Simulation summary

crystal & space group & case & theory & remark & result \\
\hline
MoPt5 & Cmmm & - & HSE06 & - & mean density of states in a window of roughly ±0.2 eV centred on E$_F$ 0.720 states/eV per atom \\
tetragonal Ti$_2$MoSi & P4$_2$/mmc & - & r2SCAN & - & mean density of states in a window of roughly ±0.2 eV centred on E$_F$ 1.246 states/eV per atom \\
rhombohedral Ti$_3$Se & R-3c & - & LDA & - & mean density of states in a window of roughly ±0.2 eV centred on E$_F$ 1.301 states/eV per atom; single-crystal elastic constant C11 171.1 GPa; single-crystal elastic constant C12 115.3 GPa; single-crystal elastic constant C13 97.07 GPa; single-crystal elastic constant C33 140.9 GPa; single-crystal elastic constant C44 0.60 GPa \\
tetragonal BaAuCd$_3$ & I4mm & - & r2SCAN & - & mean density of states in a window of roughly ±0.2 eV centred on E$_F$ 0.582 states/eV per atom \\
tetragonal WAu$_2$Ag & P4/mmm & - & r2SCAN+SOC & - & mean density of states in a window of roughly ±0.2 eV centred on E$_F$ 0.533 states/eV per atom; avg. Fermi velocity v$_F$ 5.030 10⁵ m/s \\
tetragonal ScAuZn$_2$ & I4/mmm & lattice fixed to that of ScIrZn$_2$ & PBEsol & - & mean density of states in a window of roughly ±0.2 eV centred on E$_F$ 0.471 states/eV per atom; avg. Fermi velocity v$_F$ 4.537 10⁵ m/s; direction-averaged ω$_p$ 4.551 eV; ab-plane unscreened plasma frequency 4.476 eV; Drude plasma energy ħω_p along the c axis 4.696 eV; (ρλ)_avg over directions 13.37 10⁻¹⁶ Ω m² \\
orthorhombic AgSnSb$_2$ & Cmmm & - & r2SCAN & doubtful & mean density of states in a window of roughly ±0.2 eV centred on E$_F$ 0.474 states/eV per atom \\
hexagonal Ti$_4$SnC$_2$Se & P-6m2 & lattice fixed to that of Zr$_4$SnC$_2$Se & optB86b-vdW & - & mean density of states in a window of roughly ±0.2 eV centred on E$_F$ 0.572 states/eV per atom \\
tetragonal Zn$_4$LaCd & P4/mmm & - & LDA (VWN) & - & mean density of states in a window of roughly ±0.2 eV centred on E$_F$ 0.452 states/eV per atom \\
rhombohedral ordered CaMg$_{1.5}$Zn$_{0.5}$ & R-3m & - & HSEsol & - & mean density of states in a window of roughly ±0.2 eV centred on E$_F$ 0.602 states/eV per atom \\
hexagonal Fe$_3$Cu$_3$Sb$_2$As & P-6 & - & r2SCAN+rVV10 & not the ground state & mean density of states in a window of roughly ±0.2 eV centred on E$_F$ 0.420 states/eV per atom; spin polarization near the Fermi level -8.67 %; maximum local spin moment 3.000 μ_B \\
orthorhombic ordered Ta$_3$Mo$_{0.5}$W$_{1.5}$ & Amm2 & - & SG4 & - & mean density of states in a window of roughly ±0.2 eV centred on E$_F$ 0.829 states/eV per atom \\
tetragonal TaHfW$_3$ & I4mm & lattice fixed to that of TaNbW$_3$ & r2SCAN & - & mean density of states in a window of roughly ±0.2 eV centred on E$_F$ 0.791 states/eV per atom; direction-averaged ω$_p$ 6.762 eV; ab-plane unscreened plasma frequency 7.313 eV; (ρλ)_avg over directions 6.967 10⁻¹⁶ Ω m²; (ρλ)_ab 5.916 10⁻¹⁶ Ω m²; ρλ along the c-axis 10.81 10⁻¹⁶ Ω m² \\
tetragonal Pd$_4$NiAu & P4/mmm & - & PBEsol+SOC & - & mean density of states in a window of roughly ±0.2 eV centred on E$_F$ 1.282 states/eV per atom; maximum local spin moment 0.873 μ_B; max. abs. orbital moment on a single atom 0.085 μ_B \\
tetragonal Zn$_2$BC$_2$ & I4/mmm & - & MS-B86bl & - & mean density of states in a window of roughly ±0.2 eV centred on E$_F$ 0.144 states/eV per atom \\
rock-salt ZrC & Fm-3m & - & MS-PBEl & - & mean density of states in a window of roughly ±0.2 eV centred on E$_F$ 0.142 states/eV per atom \\